Calculated properties

Q: What does r²SCAN+rVV10 give for RbPdSe (C2/m)?
A: The unscreened intraband plasma energy is 3.11 eV, the lowest unscreened intraband plasma energy over electric-field directions is 0.12 eV, the lowest plasmon energy is 2.36 eV, the extent of the optically clear region above the plasmon energy is 0.74 eV, the solar absorptance αs (opaque) is 68 % and the fraction of daylight transmitted by a 10-nm-thick film is 85 %.

Task: estimate the DFT (r2SCAN) result for HoCuSb2 (P4/nmm).
Answer: unscreened intraband plasma energy 5.07 eV, lowest unscreened intraband plasma energy over electric-field directions 2.33 eV, lowest plasmon energy 15.43 eV, solar absorptance αs (opaque) 45 %, fraction of daylight transmitted by a 10-nm-thick film 26 % and hyperbolic bandwidth 0.00 eV

Q: What does DFT (r2SCAN) give for orthorhombic Ca2Ni2Ge3 (Cmcm, orthorhombic)?
A: The unscreened intraband plasma energy is 2.78 eV, the lowest unscreened intraband plasma energy over electric-field directions is 2.15 eV, the lowest plasmon energy is 15.22 eV, the solar absorptance αs (opaque) is 51 %, the fraction of daylight transmitted by a 10-nm-thick film is 35 % and the hyperbolic bandwidth is 0.00 eV.

Task: estimate the DFT (r2SCAN) result for MgRh4Ir3 (C2/m).
Answer: unscreened intraband plasma energy 5.84 eV, lowest unscreened intraband plasma energy over electric-field directions 4.86 eV, plasmonic figure of merit −ε′/ε″ at 633 nm 0.87, solar absorptance αs (opaque) 21 %, fraction of daylight transmitted by a 10-nm-thick film 12 % and hyperbolic bandwidth 0.00 eV

Q: What does DFT (r2SCAN) give for monoclinic Y2W2C3 (C2/m, monoclinic)?
A: The unscreened intraband plasma energy is 3.16 eV, the lowest unscreened intraband plasma energy over electric-field directions is 2.41 eV, the lowest plasmon energy is 17.84 eV, the plasmonic figure of merit −ε′/ε″ at 633 nm is 0.12, the solar absorptance αs (opaque) is 48 % and the fraction of daylight transmitted by a 10-nm-thick film is 37 %.

Task: estimate the DFT (r2SCAN) result for Sc2TeSe (P63/mmc).
Answer: unscreened intraband plasma energy 2.32 eV, lowest unscreened intraband plasma energy over electric-field directions 1.56 eV, lowest plasmon energy 17.94 eV, plasmonic figure of merit −ε′/ε″ at 633 nm 0.51, solar absorptance αs (opaque) 49 % and fraction of daylight transmitted by a 10-nm-thick film 54 %

Task: estimate the DFT (r2SCAN) result for Hf2NbRh (P4/mmm).
Answer: unscreened intraband plasma energy 5.47 eV, lowest unscreened intraband plasma energy over electric-field directions 5.08 eV, lowest plasmon energy 13.14 eV, plasmonic figure of merit −ε′/ε″ at 633 nm 0.27, solar absorptance αs (opaque) 35 % and fraction of daylight transmitted by a 10-nm-thick film 22 %

Task: estimate the DFT (r2SCAN) result for rhombohedral Y4MgRu2Ag (R-3m, rhombohedral).
Answer: unscreened intraband plasma energy 4.21 eV, lowest unscreened intraband plasma energy over electric-field directions 4.08 eV, lowest plasmon energy 10.06 eV, solar absorptance αs (opaque) 45 %, fraction of daylight transmitted by a 10-nm-thick film 28 % and hyperbolic bandwidth 0.00 eV

Task: estimate the DFT (r2SCAN) result for Sc2CuZn (P4/mmm).
Answer: unscreened intraband plasma energy 4.67 eV, lowest unscreened intraband plasma energy over electric-field directions 4.22 eV, lowest plasmon energy 13.16 eV, plasmonic figure of merit −ε′/ε″ at 633 nm 0.02, solar absorptance αs (opaque) 46 % and fraction of daylight transmitted by a 10-nm-thick film 39 %

Q: What does DFT (r2SCAN) give for BaCa2Zn2Ge2 (R-3m)?
A: The unscreened intraband plasma energy is 2.93 eV, the lowest unscreened intraband plasma energy over electric-field directions is 1.16 eV, the lowest plasmon energy is 11.81 eV, the solar absorptance αs (opaque) is 54 %, the fraction of daylight transmitted by a 10-nm-thick film is 24 % and the hyperbolic bandwidth is 0.39 eV.

Q: What does DFT (r2SCAN) give for Sc2Mn5B4 (Fmmm)?
A: The unscreened intraband plasma energy is 2.65 eV, the lowest unscreened intraband plasma energy over electric-field directions is 2.50 eV, the lowest plasmon energy is 19.38 eV, the solar absorptance αs (opaque) is 47 %, the fraction of daylight transmitted by a 10-nm-thick film is 26 % and the hyperbolic bandwidth is 0.00 eV.

Q: What does DFT (r2SCAN) give for L12 ScPt3 (Pm-3m)?
A: The unscreened intraband plasma energy is 4.95 eV, the lowest plasmon energy is 11.65 eV, the solar absorptance αs (opaque) is 43 %, the fraction of daylight transmitted by a 10-nm-thick film is 11 % and the average interband ε₂ between 800 and 2500 nm is 21.

Q: What does DFT (r2SCAN) give for trigonal MgTiPt (P-3m1, trigonal)?
A: The unscreened intraband plasma energy is 3.03 eV, the lowest unscreened intraband plasma energy over electric-field directions is 2.36 eV, the lowest plasmon energy is 13.68 eV, the plasmonic figure of merit −ε′/ε″ at 633 nm is 0.14, the solar absorptance αs (opaque) is 42 % and the fraction of daylight transmitted by a 10-nm-thick film is 24 %.

Task: estimate the DFT (r2SCAN) result for orthorhombic La2Al3Ge4 (Cmce, orthorhombic).
Answer: unscreened intraband plasma energy 3.28 eV, lowest unscreened intraband plasma energy over electric-field directions 1.91 eV, lowest plasmon energy 14.72 eV, solar absorptance αs (opaque) 38 %, fraction of daylight transmitted by a 10-nm-thick film 14 % and hyperbolic bandwidth 0.00 eV

Task: estimate the DFT (r2SCAN) result for tetragonal SrMgAu2Al (I-4m2, tetragonal).
Answer: unscreened intraband plasma energy 5.48 eV, lowest unscreened intraband plasma energy over electric-field directions 4.50 eV, lowest plasmon energy 8.66 eV, plasmonic figure of merit −ε′/ε″ at 633 nm 1.6, solar absorptance αs (opaque) 27 % and fraction of daylight transmitted by a 10-nm-thick film 36 %

Task: estimate the DFT (r2SCAN) result for orthorhombic Sr3Pd2Ga3 (Cmcm, orthorhombic).
Answer: unscreened intraband plasma energy 3.21 eV, lowest unscreened intraband plasma energy over electric-field directions 1.62 eV, lowest plasmon energy 11.17 eV, plasmonic figure of merit −ε′/ε″ at 633 nm 0.53, solar absorptance αs (opaque) 36 % and fraction of daylight transmitted by a 10-nm-thick film 39 %